| Compound | Space group | Theory | Result | experimental value |
|---|---|---|---|---|
| In3 La2 Zn1 | Cm | DFT-PBEsol | ρ 7.367 g/cc; average nearest-neighbor distance 2.948 Å; a 11.31 Å; b-axis length 4.858 Å; length of lattice vector c 7.676 Å; β (conventional cell) 132.7 degrees | - |
| Fr1 In1 Se2 | R-3m | DFT-r2SCAN | ρ 6.533 g/cc; average nearest-neighbor distance 3.022 Å; a 4.150 Å; length of lattice vector c 25.35 Å; mean distance between the indium site and the 6 closest atoms 2.815 Å | - |
| N3 Ta1 V1 Zr1 | P3 | DFT-r2SCAN | ρ 9.060 g/cc; average nearest-neighbor distance 2.073 Å; a 5.175 Å; length of lattice vector c 5.771 Å; mean first-shell distance at the Zr site 2.182 Å | - |
| Ag1 Pt2 S3 | P-3m1 | DFT-HSE06 | ρ 8.636 g/cc; average nearest-neighbor distance 2.419 Å; a 7.059 Å; length of lattice vector c 5.295 Å; mean Pt–neighbor distance (4 nearest neighbors) 2.343 Å | - |
| Mg2 O4 Zr1 | Pbam | DFT-r2SCAN | ρ 4.221 g/cc; average nearest-neighbor distance 2.036 Å; a 5.149 Å; b-axis length 9.993 Å; length of lattice vector c 3.117 Å; mean distance between the magnesium site and the 6 closest atoms 2.157 Å | - |
| Mg1 Na2 S1 Te2 Zn1 | Cm | DFT-r2SCAN | ρ 3.697 g/cc; average nearest-neighbor distance 2.592 Å; a 14.05 Å; b-axis length 4.269 Å; length of lattice vector c 7.450 Å; β (conventional cell) 121.8 degrees | - |
| TaMo2AlB8 | P6/mmm | DFT-r2SCAN | ρ 7.626 g/cc; average nearest-neighbor distance 1.954 Å; a 3.040 Å; length of lattice vector c 13.23 Å; mean distance between the molybdenum site and the 12 closest atoms 2.438 Å | - |
| Ca1 Cd1 Si1 | F-43m | DFT-r2SCAN | ρ 4.037 g/cc; average nearest-neighbor distance 2.890 Å; a 6.673 Å; mean distance between the cadmium site and the 4 closest atoms 2.890 Å | - |
| Pb2SSeTe2 | C2 | DFT-PBEsol | ρ 6.741 g/cc; average nearest-neighbor distance 2.706 Å; b-axis length 5.721 Å; length of lattice vector c 5.760 Å; β (conventional cell) 114.4 degrees; mean distance between the lead site and the 4 closest atoms 3.055 Å | - |
| Cd3 Se4 Zn1 | P-43m | DFT-r2SCAN | ρ 5.474 g/cc; average nearest-neighbor distance 2.542 Å; a 6.018 Å; mean Zn–neighbor distance (4 nearest neighbors) 2.475 Å; mean Cd–neighbor distance (4 nearest neighbors) 2.652 Å | - |
| tetragonal AgInSe2 | - | DFT-r2SCAN | ρ 5.627 g/cc; average nearest-neighbor distance 2.621 Å; a 6.151 Å; length of lattice vector c 11.87 Å; mean Ag–neighbor distance (4 nearest neighbors) 2.658 Å | density = 5.81 g/cm³ (chalcopyrite, X-ray), a = 6.095, c = 11.69 Å (chalcopyrite, 298 K) |
| NaFeS3 | R-3 | DFT-PBEsol | ρ 3.130 g/cc; average nearest-neighbor distance 2.330 Å; a 5.928 Å; length of lattice vector c 18.31 Å; mean distance between the sulfur site and the 2 closest atoms 2.196 Å | - |